Simulation summary

A complex of an In-site vacancy and a Mg-on-In substitution in bixbyite indium sesquioxide (first In site 6-coordinate by O, mean 2.18 Å, second In site 6-coordinate by O, mean 2.19 Å, spin-only moments 3 μB (charge +1) and 2 μB (charge 0)) was studied in r2SCAN meta-GGA (remark: the same atoms are lower as another defect; the host also self-traps holes; such energies were too low in their lab check), where its vertical photoionization energy (hole release from charge +1) equals 0.69 eV.

Within r2SCAN meta-GGA, a Hf-site vacancy in hafnium zirconate (HfZrO4) (Pc, monoclinic) (spin state with total moment 0 μB for defect charge 0 and 1 μB for defect charge -1) (remark: the same atoms are lower as another defect; a lower electronic state was found; the host also self-traps holes; such energies were too low in their lab check) is found to have a vertical photoionization energy (hole release from charge 0) of 4.38 eV.

Within DD-r2SCAN, Zr on Hf's site next to Zr on Hf's site in monoclinic HfO2 (P21/c) (net spin 0 μB at charge 0 and 1 μB at charge -1) (remark: such values missed their lab check) is found to have a vertical photoionization energy (electron release from charge -1) of 1.58 eV.

Within DD-r2SCAN, a complex of a P-on-Si substitution and a Mg-on-Si substitution in quartz (silicon dioxide) (P3_221, trigonal) (spin state with total moment 1 μB for defect charge -2 and 0 μB for defect charge -3) (remark: one charge is never the lowest (negative U); the pair isn't bound at some charges; an unsure charge correction; such values missed their lab check) is found to have a vertical photoionization energy (electron release from charge -3) of 5.09 eV and a vertical emission energy if radiative (hole capture at charge -3) of 5.49 eV.

Within r2SCAN meta-GGA, a Fe-on-Y substitution in cubic yttrium(III) oxide (6-fold O-coordinated Y site, mean distance 2.28 Å, total magnetic moment 4 μB for q = -1 and 3 μB for q = -2, metastable configuration for q = -1) (remark: such energies were too low in their lab check) is found to have a vertical photoionization energy (electron release from charge -2) of 1.64 eV.

Within HSE06 hybrid DFT, a complex of an O-on-C substitution and a N-on-C substitution in 4H-carborundum (P6_3mc, hexagonal) (h and k C sites, moment 0 μB for q = +1 and 1 μB for q = 0, metastable structure for q = +1) (remark: one charge is never the lowest (negative U); such energies were too low in their lab check) is found to have a vertical photoionization energy (electron release from charge 0) of 1.21 eV and a vertical emission energy if radiative (hole capture at charge 0) of 1.93 eV.

A Fe-on-Zr substitution in monoclinic zirconium oxide (P2_1/c, monoclinic) (spin state with total moment 4 μB for defect charge 0 and 5 μB for defect charge -1) was studied in r2SCAN meta-GGA (remark: the spin is unsure; the host also self-traps holes; such energies were too low in their lab check), where its vertical photoionization energy (hole release from charge 0) equals 1.84 eV.

Mg on Zn's site next to N on O's site in InGaZnO4 (P2/m) (with its cations ordered, on the O site with 2 Ga + 2 Zn neighbours at a mean 2.03 Å, net spin 1 μB at charge 0 and 0 μB at charge -1) was studied in HSE06 hybrid DFT (remark: the pair isn't bound at some charges; such energies were too low in their lab check), where its vertical photoionization energy (electron release from charge -1) equals 2.12 eV and its vertical emission energy if radiative (hole capture at charge -1) equals 0.90 eV.

A Ta-on-Ge substitution in argutite (germanium oxide) (spin state with total moment 0 μB for defect charge +1 and 1 μB for defect charge 0) was studied in HSE06 hybrid DFT (remark: such energies were too low in their lab check), where its vertical photoionization energy (electron release from charge 0) equals 0.91 eV and its vertical emission energy if radiative (hole capture at charge 0) equals 2.86 eV.

A Sc-on-Al substitution in α-aluminium oxide (spin state with total moment 0 μB for defect charge 0 and 1 μB for defect charge -1) was studied in HSE06 hybrid DFT (remark: such energies were too low in their lab check), where its vertical photoionization energy (electron release from charge -1) equals 1.61 eV and its vertical emission energy if radiative (hole capture at charge -1) equals 6.51 eV.

Within HSE06 hybrid DFT, a Cr-on-B substitution in c-boron nitride (spin state with total moment 4 μB for defect charge -1 and 5 μB for defect charge -2) (remark: such energies were too low in their lab check) is found to have a vertical photoionization energy (electron release from charge -2) of 0.54 eV and a vertical emission energy if radiative (hole capture at charge -2) of 5.25 eV.

Within HSE06 hybrid DFT, a complex of a N-site vacancy and a Hf-on-Si substitution in beta-trisilicon tetranitride (nitrogen site having 3 silicon neighbours, mean distance 1.74 Å, excess of spin-up over spin-down worth 1 μB at charge -2 and 0 μB at charge -3) (remark: such energies were too low in their lab check) is found to have a vertical photoionization energy (electron release from charge -3) of 1.45 eV and a vertical emission energy if radiative (hole capture at charge -3) of 4.32 eV.